Calculated properties

ωB97X-D3(BJ) predicts that gaseous Mg(NH2) (name: amidomagnesium) has a ZPE of 0.635 eV. ωB97X-D3(BJ) predicts that gaseous GaCl(NEt2)⁺ (singlet, cation of: chloro(diethylamido)gallium) (remark: the ion is at best metastable) has a ZPE of 3.826 eV. ωB97X-D3(BJ) predicts that gaseous WOCl (name: chlorooxotungsten) has a ZPE of 0.097 eV. ωB97X-D3(BJ) predicts that gaseous V(NH2)3⁺ (doublet, cation of: triamidovanadium) has a ZPE of 2.092 eV. ωB97X-D3(BJ) gives gaseous ZnEt(OSiMe3)⁻ (doublet, anion of: ethyl(trimethylsiloxo)zinc) (remark: the ion is at best metastable) a ZPE of 4.845 eV. ωB97X-D3(BJ) predicts that gaseous W(CO)5(NCMe)⁻ (doublet, in loosely held pieces, anion of: (acetonitrile)pentacarbonyltungsten) has a ZPE of 2.355 eV. ωB97X-D3(BJ) predicts that gaseous RhS (name: rhodium monosulfide) has a ZPE of 0.032 eV and a harmonic frequency ω$_e$ of 524 1/cm. ωB97X-D3(BJ) gives gaseous Mo(tBu)F5 (name: (tert-butyl)pentafluoromolybdenum) a ZPE of 3.684 eV. ωB97X-D3(BJ) gives gaseous SnCl2(NH2) (name: amidodichlorotin) a ZPE of 0.745 eV, a smallest harmonic wavenumber of 98 1/cm and a highest harmonic vibrational frequency of 3639 1/cm. ωB97X-D3(BJ) predicts that gaseous VOCl2⁻ (triplet, anion of: dichlorooxovanadium) has a ZPE of 0.136 eV. ωB97X-D3(BJ) gives gaseous As2⁻ (doublet, anion of: diarsenic) a ZPE of 0.026 eV and a harmonic frequency ω$_e$ of 424 1/cm. ωB97X-D3(BJ) predicts that gaseous FeCl2(CO)2⁻ (quartet, anion of: dicarbonyldichloroiron) has a ZPE of 0.444 eV, a smallest harmonic wavenumber of 47 1/cm and a highest harmonic vibrational frequency of 2122 1/cm.